Simulation summary

monoclinic Al6P3As2Sb in Pm, lead dopant on an aluminum site (site 6 of 6), 1 in every 12 substituted by DFT-LDA (remark: doubtful) → net magnetic moment of the simulation cell (spin only) 0.000 μB, maximum site-projected spin moment 0.000 μB
Ta2O5 in Pmmn, Cr substituting for Ta, 6.25% Cr by GGA-PBEsol → net magnetic moment of the simulation cell (spin only) 1 μB
monoclinic Mo2Zn3O9 in P21/m, bismuth dopant on a zinc site (site 2 of 3), 1 in every 6 substituted by LDA+U → net magnetic moment of the simulation cell (spin only) 0.999 μB
tetragonal MgCa3O4 in P4/mmm, nitrogen dopant on an oxygen site (next to 6 Ca), 1 in every 16 substituted by GGA-PBEsol → net magnetic moment of the simulation cell (spin only) 1 μB, maximum site-projected spin moment 0.644 μB
ZrMn6AlSn5 in P-6m2, In substituting for Sn (site 3 of 4), 1 in 15 by GGA-PBEsol (remark: doubtful) → net magnetic moment of the simulation cell (spin only) 36.44 μB
double perovskite strontium aluminum tantalate in Fm-3m, palladium dopant on a tantalum site, 1 in every 4 substituted by DFT-LDA (remark: doubtful: the moment doesn't fit the electron count, so bands are partly filled on this k-mesh) → net magnetic moment of the simulation cell (spin only) 0.518 μB, maximum site-projected spin moment 0.109 μB
monoclinic GaIn6PAs6 in Cm, tin dopant on an arsenic site (site 2 of 6), 1 in every 18 substituted by r²SCAN (remark: doubtful: the moment doesn't fit the electron count, so bands are partly filled on this k-mesh) → net magnetic moment of the simulation cell (spin only) 0.556 μB, maximum site-projected spin moment 0.080 μB
trigonal Al4PAsSb2 in P3m1, neutral aluminum monovacancy (next to 3 P and 1 Sb), 32-site supercell by GGA-PBEsol (remark: doubtful) → net magnetic moment of the simulation cell (spin only) 0.228 μB, maximum site-projected spin moment 0.011 μB
cubic Rh7Yb4As6 in Im-3m, neutral arsenic monovacancy, 34-site supercell by r²SCAN (remark: doubtful; 4f moments left out) → net magnetic moment of the simulation cell (spin only) 0.001 μB
orthorhombic Ni5Pt6Mo in Cmmm, copper dopant on a platinum site (next to 2 Mo, 6 Ni and 4 Pt), 1 in every 18 substituted by GGA-PBEsol (remark: doubtful) → net magnetic moment of the simulation cell (spin only) 5.698 μB
monoclinic GaKH in C2/m, barium dopant on a potassium site, 1 in every 24 substituted by r2SCAN+D4 (remark: doubtful) → net magnetic moment of the simulation cell (spin only) 0.001 μB, maximum site-projected spin moment 0.000 μB
monoclinic nickel(II) tungstate, palladium dopant on a nickel site, with 12.5% palladium by HLE17 (remark: not the ground state) → net magnetic moment of the simulation cell (spin only) 12 μB, maximum site-projected spin moment 1.625 μB
tetragonal TaLiNa2S4 in P-42m, tungsten dopant on a tantalum site, 1 in every 4 substituted by AM05 → net magnetic moment of the simulation cell (spin only) 1 μB, maximum site-projected spin moment 0.586 μB
monoclinic ZnLiRbO2 in C2/m, gold dopant on a zinc site, 1 in every 6 substituted by r2SCAN+D4 → net magnetic moment of the simulation cell (spin only) 1 μB, maximum site-projected spin moment 0.327 μB
MgAg2SnSe4 in I-42m, As substituting for Se, 12.5% As by r2SCAN+D3(BJ) (remark: doubtful) → net magnetic moment of the simulation cell (spin only) 0.500 μB, maximum site-projected spin moment 0.141 μB
rhombohedral Ac2SH4 in R-3m, neutral hydrogen monovacancy (11-fold site), 49-site supercell by r²SCAN → net magnetic moment of the simulation cell (spin only) 1 μB, maximum site-projected spin moment 0.037 μB
monoclinic Mo3W2S6Se4 in Cm, neutral tungsten monovacancy (next to 3 S and 3 Se), 30-site supercell by DFT-LDA (remark: doubtful: the moment doesn't fit the electron count, so bands are partly filled on this k-mesh) → net magnetic moment of the simulation cell (spin only) 0.649 μB, maximum site-projected spin moment 0.109 μB
monoclinic AlGa7P8 in Pm, neutral phosphorus monovacancy (site 4 of 6), 32-site supercell by r2SCAN+rVV10 → net magnetic moment of the simulation cell (spin only) 1 μB, maximum site-projected spin moment 0.157 μB
rhombohedral Ba4SSe3 in R-3m, neutral barium monovacancy (next to 3 S and 3 Se), 32-site supercell by AM05 (remark: doubtful: the moment doesn't fit the electron count, so bands are partly filled on this k-mesh) → net magnetic moment of the simulation cell (spin only) 1.632 μB, maximum site-projected spin moment 0.156 μB
tetragonal CaLiN in P42/mmc, neutral hydrogen interstitial, 24-site supercell by r2SCAN+rVV10 (remark: doubtful) → net magnetic moment of the simulation cell (spin only) 0.111 μB, maximum site-projected spin moment 0.006 μB
monoclinic TiLu2O5 in P21/m, neutral interstitial titanium, 32-site supercell by HSE (remark: doubtful: the run may have ended in a false, metastable or unconverged electronic or spin state) → net magnetic moment of the simulation cell (spin only) 2 μB, maximum site-projected spin moment 0.556 μB
BaNiO3 in P63mc, Ag substituting for Ni, 1 in 6 by r²SCAN (remark: doubtful) → net magnetic moment of the simulation cell (spin only) 1 μB, maximum site-projected spin moment 0.335 μB
antiperovskite SnBa3O in Pm-3m, hydrogen dopant on an oxygen site, 1 in every 8 substituted by AM05 (remark: doubtful) → net magnetic moment of the simulation cell (spin only) 0.005 μB, maximum site-projected spin moment 0.000 μB
monoclinic PtHf3S8 in C2/m, bismuth dopant on a sulfur site (site 3 of 4), 1 in every 24 substituted by r2SCAN+D3(BJ) → net magnetic moment of the simulation cell (spin only) 1 μB, maximum site-projected spin moment 0.295 μB